{"compound": "amorphous SiO2 with 4.1 OH per nm²", "system": "band of the N-C stretch of CH3 bonded to N (mixed with the N-C stretch of CH2 bonded to C and N; one mode per cell) at the reacting site after the step O-H* + (O)2Hf(NEtMe)2* → (O)3Hf(NEtMe)* + HNEtMe (earlier: Hf(NEtMe)4 binds at O-H and loses NEtMe as HNEtMe, then the grafted group loses NEtMe as HNEtMe to another O-H), 1.5 nm² cell", "method": "PBEsol", "remark": "such values missed their lab check in r2SCAN+rVV10; one small patch, and a learned potential made the glass; the product may have lower forms", "wave number (harmonic) [cm⁻¹]": 1162}